First-principles data

NaSb [F-43m, #216]
functional: r2SCAN+D4
mean density of states in a window of roughly ±0.2 eV centred on E_F: 1.993 states/eV per atom
average electron speed at the Fermi level: 3.000 10⁵ m/s

SrFe2PbO6 [P4/mmm, #123]
functional: PBEsol
mean density of states in a window of roughly ±0.2 eV centred on E_F: 0.223 states/eV per atom
degree of spin polarisation around E_F: -20.61 %
highest spin moment of any atom: 2.923 μB

NbWO4 [Cmmm], +2.4% biaxial strain in the (001) plane, other dimensions held
functional: PBE
mean density of states in a window of roughly ±0.2 eV centred on E_F: 0.516 states/eV per atom
elastic strain energy: 24.18 meV/atom
average in-plane stress (tensile positive): 13.48 GPa

T-La2CuO4 [I4/mmm], +1% uniaxial strain along [001]
functional: LDA
mean density of states in a window of roughly ±0.2 eV centred on E_F: 0.159 states/eV per atom

ordered Co2Hf0.5Zr0.5Si2 [Cmmm, #65], -1.5% axial strain in the [010] direction
functional: PBE
mean density of states in a window of roughly ±0.2 eV centred on E_F: 0.578 states/eV per atom
elastic strain energy: 2.589 meV/atom
axial stress under uniaxial loading (tensile positive): -3.788 GPa

Pd2Au [Cmcm, #63], under 8 GPa pressure
functional: r2SCAN
mean density of states in a window of roughly ±0.2 eV centred on E_F: 1.093 states/eV per atom

In2NSe [R-3m, #166]
functional: r2SCAN
mean density of states in a window of roughly ±0.2 eV centred on E_F: 0.242 states/eV per atom
average electron speed at the Fermi level: 9.619 10⁵ m/s

Pb3SiGe4 [P3m1, #156], +1.5% [1-100] uniaxial strain, lateral dimensions fixed
functional: PBEsol
mean density of states in a window of roughly ±0.2 eV centred on E_F: 0.157 states/eV per atom
elastic strain energy: 1.555 meV/atom
axial stress under uniaxial loading (tensile positive): 1.156 GPa

Ti4C3N [R-3m, #166], (0001) biaxial strain, ε = +1.5%
functional: rSCAN
mean density of states in a window of roughly ±0.2 eV centred on E_F: 0.189 states/eV per atom

NbSi [Cmmm, #65]
functional: PBE
mean density of states in a window of roughly ±0.2 eV centred on E_F: 0.523 states/eV per atom
average electron speed at the Fermi level: 7.154 10⁵ m/s
VRH shear modulus G: 75.91 GPa
polycrystalline Young's modulus (Hill): 197.5 GPa
Poisson's ratio (Hill): 0.301
aggregate compressional wave velocity V_P: 6.487 km s⁻¹

orthorhombic NiSi [Pnma, #62], under 6 GPa pressure
functional: RPBE
mean density of states in a window of roughly ±0.2 eV centred on E_F: 0.242 states/eV per atom

WTi3C4 [R-3m]
functional: PBE
mean density of states in a window of roughly ±0.2 eV centred on E_F: 0.265 states/eV per atom

ordered Na0.5Li0.5NiO2 [C2/m, #12], (001) biaxial strain, ε = +2%
functional: PBE
remark: doubtful
mean density of states in a window of roughly ±0.2 eV centred on E_F: 0.280 states/eV per atom

PtNi3SiGe3 [Pm, #6], -2.4% (001) biaxial strain, out-of-plane dimension fixed
functional: PBE
mean density of states in a window of roughly ±0.2 eV centred on E_F: 0.310 states/eV per atom

WMo2 [C2/m, #12], (001) biaxial strain, ε = -2%
functional: PBEsol
mean density of states in a window of roughly ±0.2 eV centred on E_F: 0.539 states/eV per atom
elastic strain energy: 20.97 meV/atom
average in-plane stress (tensile positive): -10.95 GPa

ordered NiGe0.5Si0.5 [Pmc21, #26]
functional: r2SCAN
mean density of states in a window of roughly ±0.2 eV centred on E_F: 0.267 states/eV per atom